Simulation summary

[HSE06 hybrid DFT] Cu₂GaAlSe₄ [Aem2, #39], biaxially strained by +3.6% in the (001) plane, cell otherwise fixed: theoretical bandgap = 0.65 eV; vs measured: unstrained CuAl0.5Ga0.5Se2 (alloy): band gap = 2.21 eV (single crystal, 10 K, from A exciton series, wavelength-modulated reflectivity)
[r2SCAN+D3(BJ)] C₁₈H₁₂N₂Se₂ [P-1, #2], under 6 GPa: theoretical bandgap = 0.00 eV
[DFT-LDA] C₂P₂O₆Te₂ [C2/c, #15], under 6 GPa: theoretical bandgap = 0.00 eV
[r2SCAN meta-GGA] Mg2ZnO3 [P-3m1]: theoretical bandgap = 3.89 eV
[TASK] In₇AlN₄P₄ [P3m1, #156]: theoretical bandgap = 0.00 eV
[HSE06 hybrid DFT] post-aragonite BaCO₃: theoretical bandgap = 6.46 eV
[HSE06 hybrid DFT] Zn6SnS3Se4 [Cm]: theoretical bandgap = 2.74 eV
[evGW0@PBEsol] BaZnAsF [P4/nmm, #129]: theoretical bandgap = 1.02 eV
[HSE06 hybrid DFT] In₅GaP₃Sb₃ [P3m1, #156], under uniaxial strain of -1.2% in the [0001] direction: theoretical bandgap = 0.00 eV
[optB88-vdW] NbRuIrCu [Pmmm, #47], +2.4% equibiaxial strain in (001): theoretical bandgap = 0.00 eV
[HSE06 hybrid DFT] MgGeIn2O5 [P3m1]: theoretical bandgap = 2.00 eV
[HSE06 hybrid DFT] In2Ga2S3Te [Pm]: theoretical bandgap = 1.69 eV
[HSE06 hybrid DFT] Mg3Hg2STe4 [R3m]: theoretical bandgap = 1.20 eV
[HSE06 hybrid DFT] KNaNb₂S₆ [Cm, #8]: theoretical bandgap = 0.34 eV
[HSE06 hybrid DFT] CSi₅ [R32, #155], -1% equibiaxial strain in (0001): theoretical bandgap = 0.78 eV
[RS-DDH] AgCa₂GaTe₄ [I-42m, #121]: theoretical bandgap = 2.14 eV
[SCAN] CrCo₂Ge Heusler alloy: theoretical bandgap = 0.00 eV
[r2SCAN+D4] C8H18As2O4 [C2/m], at 4 GPa: theoretical bandgap = 4.35 eV
[HSE06+D3(BJ)] C₄₆H₄₄N₆O₂ [P-1, #2]: theoretical bandgap = 1.24 eV
[SOGGA] MgGaAlS₃Se [Cc, #9]: theoretical bandgap = 1.40 eV
[GW (G0W0 from PBE)] CaSO₄ [I4₁/a, #88], in the unit cell of CaSeO₄: theoretical bandgap = 8.35 eV
[DFT (PBEsol)] BePb₄SSe₄ [I4/m, #87]: theoretical bandgap = 0.55 eV
[DD-PBE0] Pb3Sb2O8 [C2/m], +3% biaxial strain in the (001) plane: theoretical bandgap = 3.11 eV
[B1WC] M-type LuTaO4 [C2/c]: theoretical bandgap = 5.51 eV
[HSE06 hybrid DFT] Mn3Co2PtCu2 [Fmm2]: theoretical bandgap = 0.00 eV
[HSE06 hybrid DFT] Mo2VSe2Te4 [P3m1], +2% biaxial strain in the (0001) plane: theoretical bandgap = 0.00 eV
[r2SCAN+SOC] HfZr₂TiN₄ [Pmm2, #25]: theoretical bandgap = 0.00 eV
[HSE06 hybrid DFT] BaZnCd6 [P4/mmm], -1% biaxial strain in the (110) plane: theoretical bandgap = 0.00 eV
[HSEsol] Pb₂SnSTeSe [Cmcm, #63]: theoretical bandgap = 0.46 eV
[HSE06 hybrid DFT] AgIn₄I₅ [R-3m, #166]: theoretical bandgap = 1.65 eV
[SOGGA11] Co₃Pt₂ [P-3m1, #164], -0.75% equibiaxial strain in (0001): theoretical bandgap = 0.00 eV
[M06-2X] InGaTeS [Pm, #6], ordered Pm structure with 100% unlike-atom pairs: theoretical bandgap = 3.50 eV